According to PBEsol on HSE06 geometries, a pair made of substitutional Hf on the Al site and substitutional S on the N site (HfAl–SN) in wurtzite AlN (charge 0, spin 1, about C3v symmetry, nucleus: Al with 3 N at 1.85 to 1.87 Å and 1 S at 2.19 Å, 3.76 Å from the atom with the most spin, mean of 3 alike) has a ²⁷Al C_Q of 8.91 MHz and a site spin magnetisation (Voronoi-cell integration) of 0.034 electrons.
According to HSE, a pair made of substitutional C on the Al site and substitutional La on the Al site (CAl–LaAl) in sapphire (Al2O3) (charge 0, spin 1/2, about C1 symmetry, nucleus: Al with 6 O at 1.83 to 1.98 Å, 2.67 Å from the atom with the most spin) has a ²⁷Al C_Q of 1.26 MHz, an EFG asymmetry (V_xx − V_yy)/V_zz of 0.81, a site spin magnetisation (Voronoi-cell integration) of 0.009 electrons, a net s-electron spin within the atom's projector augmented-wave sphere of 0.003 electrons, a p-projected spin magnetization within the atom's PAW sphere of 0.004 electrons and a d contribution to the site's PAW-sphere spin magnetisation of 0.002 electrons.